gaseous Pt(PF3)3 by ωB97X-D3(BJ) -> magnitude of the dipole moment 0.01 D
an isolated pair of neutral Al and La atoms, lowest electronic state found, spin-unrestricted by scalar-relativistic LDA (remark: unlike r2SCAN's) -> difference between the numbers of majority- and minority-spin electrons at 0.25 Å 4, difference between the numbers of majority- and minority-spin electrons at 0.7 Å 2